formula; space group; theory; theoretical band-gap energy [eV]
trigonal MgZrAs2; P-3m1; r2SCAN; 0.00
NaBa3SiS3; Pban; r2SCAN; 1.06